First-principles data

Li1 Se2 Ta1 (P-6m2); GGA-PBEsol (remark: doubtful: the cell is unstable against strain in DFT); C11: 164.9 GPa; C12: 36.38 GPa; C13: 34.59 GPa; C33: 130.3 GPa; C44: -3.94 GPa
Sc2AlIn (Fm-3m); SevenNet-0 (machine-learned potential); C11: 58.74 GPa; C12: 65.71 GPa; C44: 19.44 GPa
Cd1 Ge1 K2 Se4 (I-4); SevenNet-0+D3(BJ) (machine-learned potential) (remark: doubtful: the cell is unstable against strain in DFT); C11: 47.52 GPa; C12: 24.59 GPa; C13: 16.87 GPa; C33: 22.15 GPa; C44: 5.99 GPa
Ca1 P2 Si1 (I-42d); PET-OMat-S (machine-learned potential) (remark: doubtful: the cell is unstable against strain in DFT); C11: 141.1 GPa; C12: 53.23 GPa; C13: 40.84 GPa; C33: 47.30 GPa; C44: 23.73 GPa
Br2 I1 Li1 (P63/mmc); DFT-LDA; C11: 27.51 GPa; C12: 11.47 GPa; C13: 17.58 GPa; C33: 114.4 GPa; C44: -6.51 GPa
Cu2GaSbSe4 (I-42m); PET-OMat-S (machine-learned potential) (remark: doubtful: the cell is unstable against strain in DFT); C11: 73.58 GPa; C12: 53.11 GPa; C13: 45.40 GPa; C33: 60.92 GPa; C44: -5.18 GPa
Ag1 As1 Se1 (P-3m1); PET-MAD-S 1.6 (machine-learned potential); C11: 52.24 GPa; C12: 56.03 GPa; C13: 41.67 GPa; C33: 88.36 GPa; C44: 13.37 GPa
Be2 Bi2 Li1 Na1 (P-3m1); PET-OMat-S (machine-learned potential) (remark: doubtful: the cell is unstable against strain in DFT); C11: 80.88 GPa; C12: 28.63 GPa; C13: 14.34 GPa; C33: 36.06 GPa; C44: -3.37 GPa